With LDA+SOC, we obtain for tetragonal FePdOTe (space group P4/nmm) a theoretical energy gap of 0.0 eV.
With r2SCAN, we obtain for tetragonal B2Si2Ge2AsP (space group P-4) an effective mass of electrons of 0.35 m₀.
Calculations on rhombohedral WIr3ZrHf (space group R3m) with optB88-vdW yield a volume of 17 Å³/atom.
Calculations on trigonal VTiS2 (space group P-31m) with TPSS yield an average DOS within approximately ±0.4 eV of the Fermi level of 0.751 states/eV per atom.
With r2SCAN, we obtain for a (100) slab of monoclinic Pd7Ti3 (space group C2/m) (t_film = 20.6 Å) a surface energy γ of 2.0 J m-2.
With PBEsol, we obtain for a (10-11) slab of rhombohedral BiLaO3 (space group R-3) (t_film = 10.2 Å) a surface energy γ of 0.8 J m-2.
Calculations on Mo on the W site in orthorhombic Al3W (space group Pmm2) (1/8 substitution) with HSE06 yield a ΔE_sub of -0.4 eV.
Calculations on a (110) slab of tetragonal ordered W0.1Mo0.9 (space group P4/mmm) (t_film = 4.4 Å) with HSE06 yield a theoretical energy gap of 0.0 eV.
With rVV10, we obtain for Bi2OS2 (space group Cmme) a unit-cell parameter a of 5.662 Å, a b lattice parameter of 5.678 Å and a lattice parameter c of 14.16 Å.
With r2SCAN, we obtain for TiAu2Al (space group P4/mmm) a total magnetic moment per atom of 0.3 Bohr magnetons per atom.
Calculations on the (11-20) surface of BaCaPt2Ga2 (space group P-3m1) (4.4 Å film) with PBEsol yield a surface energy γ of 0.8 J m-2.
Calculations on AlHf3C2 MAX phase with TASK yield an average DOS within approximately ±0.4 eV of the Fermi level of 0.205 states/eV per atom.
Calculations on a neutral Te-on-S antisite (site 6 of 7) in Ti2Mo2S7Te (space group P3m1) (36-atom cell) with HSE06+D3(BJ) (remark: doubtful) yield a total spin magnetic moment of the cell of 2.546 μ_B.
With HSE06, we obtain for Sc4In2O (space group I4/mmm) an average DOS within approximately ±0.2 eV of the Fermi level of 0.217 states/eV per atom.
Calculations on the (0001) surface of V4Mo3 (space group R-3m) (12.4 Å film) with r2SCAN yield a theoretical energy gap of 0.0 eV.
Calculations on the (001) surface of CdZrF6 (space group Fm-3m) (16.9 Å film) with r²SCAN+rVV10 yield an IP of 10.1 eV.
With HSE12, we obtain for tetragonal Pt5Co3Fe2 (space group P4/mmm) a total magnetic moment per atom of 1.5 Bohr magnetons per atom.
Calculations on a neutral Ru-on-Co antisite in RuCoGaSi (space group F-43m) (32-atom cell) with r2SCAN yield an avg. 1NN radial relaxation around the defect (+ outward, − inward) of 0.020 Å and a largest atomic shift in the host crystal of 0.032 Å.
Calculations on Hg substituting for Ga in L12 Fe3Ga (space group Pm-3m) (25% Hg) with r²SCAN+SOC yield an average DOS within approximately ±0.4 eV of the Fermi level of 0.602 states/eV per atom, a total spin magnetic moment of the cell of 30.21 μ_B, a maximum site-projected spin moment of 2.640 μ_B and a largest absolute orbital contribution to an atom's magnetic moment of 0.050 μ_B.
With r2SCAN, we obtain for a (010) slab of monoclinic ScO2 (space group C2/m) (t_film = 6.7 Å) an electron affinity χ of 1.6 eV.
Calculations on a (110) slab of tetragonal CuPt4Co3 (space group P4/mmm) (t_film = 3.8 Å) with r²SCAN+rVV10 yield an average DOS within approximately ±0.2 eV of the Fermi level of 0.886 states/eV per atom, a spin polarization near the Fermi level of -63.69 % and a maximum site-projected spin moment of 2.316 μ_B.
Calculations on a neutral Ag-on-Sc antisite in tetragonal Ag2ScSb (space group P4/mmm) (32-atom supercell, referenced to the pure elements) with PET-MAD-S 1.6 (machine-learned potential) yield a formation enthalpy of 2.4 eV.
With PET-OMAD-S (machine-learned potential), we obtain for orthorhombic Al2Cu12MgLi (space group Imm2) a vt (polycrystal) of 2.655 km s⁻¹ and a Debye temperature from elastic constants of 386.1 K.
With HSE06, we obtain for SrAuZn2Ga (space group Fmm2) a theoretical energy gap of 0.0 eV.
With HISS, we obtain for a (100) slab of tetragonal B2NP (space group P-4m2) (t_film = 13.0 Å) an IP of 5.8 eV.
With HSE06, we obtain for a (11-20)-oriented slab of ScYRb2S4 (ca. 8 Å thick, outermost rubidium exchanged for potassium) an electron affinity χ of 1.9 eV.
Calculations on a neutral Ga vacancy (site 3 of 3) in Ir6CoGa5 (space group Immm) (24-atom cell) with r2SCAN yield an average DOS within approximately ±0.4 eV of the Fermi level of 0.310 states/eV per atom, a spin polarization near the Fermi level of -13.01 %, a total spin magnetic moment of the cell of 5.842 μ_B and a maximum site-projected spin moment of 2.232 μ_B.
Calculations on orthorhombic Sc2CaO4 (space group Cmcm) with r2SCAN yield a theoretical maximum bandgap in the neighbourhood of the Fermi energy of 3.316 eV and a theoretical HOMO-LUMO gap of 3.316 eV.
Calculations on a (100)-oriented slab of Zn2Mg2Ca3 (~11 Å thick, indexed on the ordered crystal's axes, outermost Mg replaced by In) with vdW-DF3-opt2 yield a work function φ of 3.7 eV.
With r²SCAN+SOC, we obtain for Pb on the In site in trigonal In3RhLa3Si2 (space group P31m) (1/9 substitution) (remark: doubtful: it includes the strain energy of another functional's geometry) a ΔE_sub of 0.6 eV.
With HSE06, we obtain for a neutral vanadium vacancy (site 1 of 2) in monoclinic MnV3Zn2O8 (space group C2/m) (calculated in a cell of 28 atoms) (remark: doubtful: the run may have ended in a false, metastable or unconverged electronic or spin state) an average DOS within approximately ±0.4 eV of the Fermi level of 0.081 states/eV per atom, a spin polarization near the Fermi level of 32.54 %, a total spin magnetic moment of the cell of 1.476 μ_B and a maximum site-projected spin moment of 2.850 μ_B.
Calculations on P on the Se site in hexagonal ordered ScSe0.5S0.5 (space group P6_3/mmc) (1/8 substitution) with HSE06 yield a ΔE_sub of 0.2 eV.